Calculated properties

1. ScAu<sub>4</sub> (space group I4/m), (001)-oriented surface, slab thickness = 8.1 Å: r²SCAN+SOC average DOS within approximately ±0.2 eV of the Fermi level 0.521 states/eV per atom
2. Y5Au4Al (space group P4/mmm): r²SCAN+SOC average DOS within approximately ±0.2 eV of the Fermi level 0.497 states/eV per atom
3. Hf3Mn2Pd (space group P4/mmm), (110) surface, 4.5 Å film: r2SCAN average DOS within approximately ±0.2 eV of the Fermi level 0.740 states/eV per atom, spin polarisation in the vicinity of the Fermi level -0.21 %, largest single-site spin moment (m<sub>max</sub>) 3.332 μB
4. VW<sub>2</sub>Ge<sub>3</sub>Si<sub>3</sub> (space group I4mm), (110)-oriented surface, slab thickness = 9.1 Å: vdW-DF-cx average DOS within approximately ±0.2 eV of the Fermi level 0.702 states/eV per atom
5. Be<sub>2</sub>Hf (space group P6/mmm), (11-20)-oriented surface, slab thickness = 3.8 Å: MS0 average DOS within approximately ±0.2 eV of the Fermi level 0.997 states/eV per atom
6. YMnNiGe<sub>2</sub> (space group I-4m2): PBEsol average DOS within approximately ±0.2 eV of the Fermi level 0.847 states/eV per atom, spin polarisation in the vicinity of the Fermi level -2.66 %, G<sub>H</sub> 52.91 GPa, VRH-averaged elastic modulus E 136.4 GPa, elastic constant C<sub>11</sub> 170.0 GPa, elastic constant C<sub>12</sub> 54.97 GPa
7. Ta<sub>4</sub>Ru (space group I4/m), (100)-oriented surface, slab thickness = 3.6 Å: r²SCAN+D3(BJ) average DOS within approximately ±0.2 eV of the Fermi level 0.940 states/eV per atom
8. Hf<sub>2</sub>ZrSe<sub>4</sub>Te<sub>2</sub> (space group Cm): rev-vdW-DF2 average DOS within approximately ±0.2 eV of the Fermi level 0.167 states/eV per atom
9. indium sesquitelluride (space group R-3c), (0001)-oriented surface, slab thickness = 13.3 Å: PBEsol average DOS within approximately ±0.2 eV of the Fermi level 0.419 states/eV per atom
10. Ru<sub>2</sub>CoAl<sub>2</sub> (space group I4/mmm), (101)-oriented surface, slab thickness = 9.0 Å: HSE06 average DOS within approximately ±0.2 eV of the Fermi level 0.337 states/eV per atom, spin polarisation in the vicinity of the Fermi level 11.51 %, largest single-site spin moment (m<sub>max</sub>) 2.496 μB
11. Ni<sub>2</sub>CuAl<sub>4</sub> (space group R-3m), (11-20)-oriented surface, slab thickness = 4.1 Å: rMS-RPBEl average DOS within approximately ±0.2 eV of the Fermi level 0.534 states/eV per atom
12. LaPtAlSi<sub>2</sub> (space group I4mm), (100)-oriented surface, slab thickness = 8.7 Å: BEEF-vdW average DOS within approximately ±0.2 eV of the Fermi level 0.425 states/eV per atom